Calculations on an interstitial O2 molecule in amorphous Ga-Zn oxide (Ga:Zn = 1:5) with DFT (r2SCAN) (remark: a learned potential made the glass; not checked against measurements; it may sooner change its charge at most sites; a lower hop is often missed; one hop doesn't show how mobile it is) yield a standard deviation of the lowest single-hop O2 migration barrier over void-adjacent sites in charge state 0 of 0.38 eV.
Calculations on (N2)_i in a-InGaO (In:Ga = 1:5) with DD-PBE0 (remark: a learned potential made the glass; not checked against measurements; a lower hop is often missed; one hop doesn't show how mobile it is) yield a standard deviation of the lowest single-hop N2 migration barrier over void-adjacent sites in charge state 0 of 0.78 eV.